First-principles data

Crystal; Functional; Remark; Result
P-3m1 Ti2O(0001) on P-3m1 SrMg2As2(10-11), fit 3; r2SCAN+rVV10; this method failed a lab check: work of separation; work of separation 1.58 J/m²
P63/mmc BaAgSb(10-12) on P21/c Ba3P14(10-1); r2SCAN+rVV10; -; "work of separation 0.494 J/m²; shortest distance across 2.45 Å; interface dipole 0.0194 eV"
P-62m CaAgAs(10-10) on R-3m RbLuSe2(0001); r2SCAN+rVV10; -; "work of separation 0.826 J/m²; shortest distance across 3.12 Å; interface dipole 2.33 eV"
Co2MnAl (100) [Fm-3m]/Pd (100) [Fm-3m] interface, coincidence cell 2; r2SCAN+rVV10; -; "work of separation 5.19 J/m²; shortest distance across 2.54 Å; contact potential -0.839 eV"
InN (0001)A [P6_3mc]/HfO2 (111) [Fm-3m] interface; r2SCAN+rVV10; -; "work of separation 0.954 J/m²; shortest distance across 1.49 Å; interface dipole 0.689 eV"
InGaP2 (112) [P-4m2] [zincblende (110)]/MgS (100) [Fm-3m] interface, coincidence cell 2; r2SCAN+rVV10; -; "work of separation 0.301 J/m²; shortest distance across 2.54 Å; interface dipole 0.567 eV"
AlN (11-20) [P6_3mc]/GaP (110) [F-43m] interface; r2SCAN+rVV10; -; "work of separation 1.18 J/m²; shortest distance across 1.82 Å; interface dipole -1.00 eV"
Li (100) [Im-3m]/ScSe (100) [Fm-3m] interface; r2SCAN+rVV10; -; "work of separation 0.716 J/m²; shortest distance across 2.39 Å; contact potential 0.0675 eV"
ZrS2 (0001) [P-3m1]/ZnO (0001)B [P6_3mc] interface, coincidence cell 2; r2SCAN+rVV10; -; "work of separation 0.650 J/m²; shortest distance across 2.26 Å"
R-3m SnSb2Te4(0001) on Fm-3m ThO2(111); r2SCAN+rVV10; -; "work of separation 0.324 J/m²; shortest distance across 3.07 Å; interface dipole 0.105 eV"
VIr3 (110) [Pm-3m]/FeAs2 (010) [Pnnm] interface, coincidence cell 2; r2SCAN+rVV10; this method failed a lab check: work of separation; work of separation 2.98 J/m²
Cr (110) [Im-3m]/LiTl (110) [Pm-3m] interface; r2SCAN+rVV10; -; "work of separation 2.46 J/m²; shortest distance across 2.79 Å; contact potential 1.10 eV"
Ag (110) [Fm-3m]/AlWO4 (20-1) [C2/m] interface; r2SCAN+rVV10; this method failed a lab check: work of separation; work of separation 0.880 J/m²
Pnma SrCaSi(001) on P63/mmc MoTe2(0001); r2SCAN+rVV10; -; "work of separation 0.629 J/m²; shortest distance across 3.25 Å; interface dipole -1.73 eV"
TaB2 (0001) [P6/mmm]/La4Ti3O12 (0001) [R-3] interface; r2SCAN+rVV10; this method failed a lab check: work of separation; work of separation 1.81 J/m²
Fm-3m Xe(111) on Cmce BaSiN2(010); r2SCAN+rVV10; -; "work of separation 0.219 J/m²; shortest distance across 3.79 Å; interface dipole 0.0422 eV"
F-43m AlP(110) on Pnma Sn2S3(101); r2SCAN+rVV10; -; "work of separation 0.275 J/m²; shortest distance across 2.83 Å; interface dipole 0.660 eV"
Fm-3m HoS(100) on P-4m2 AlGaAs2(100) [zincblende (110)]; r2SCAN+rVV10; this method failed a lab check: work of separation; work of separation 1.23 J/m²
MoS2 (0001) [P6_3/mmc]/La2O2S (0001) [P-3m1] interface; r2SCAN+rVV10; -; "work of separation 0.398 J/m²; shortest distance across 2.92 Å; interface dipole 0.194 eV"
Pnnm OsP2(001) on Pnma LaYO3(110); r2SCAN+rVV10; -; "work of separation 1.51 J/m²; shortest distance across 1.68 Å; interface dipole 2.70 eV"
ZrSi (010) [Cmcm]/Cu (110) [Fm-3m] interface, coincidence cell 2; r2SCAN+rVV10; -; "work of separation 2.77 J/m²; shortest distance across 2.33 Å; contact potential -0.0315 eV"
TiSi2 (001) [Fddd]/Li3Sb (111) [Fm-3m] interface; r2SCAN+rVV10; this method failed a lab check: work of separation; work of separation 1.31 J/m²
Cu2HgGeS4 (001) [I-42m]/WO3 (001) [P4/nmm] interface; r2SCAN+rVV10; -; "work of separation 0.477 J/m²; shortest distance across 2.00 Å; interface dipole -1.49 eV"
Zr2Si (101) [I4/mcm]/LaRh2 (100) [Fd-3m] interface; r2SCAN+rVV10; -; "work of separation 4.05 J/m²; shortest distance across 2.35 Å; contact potential -0.545 eV"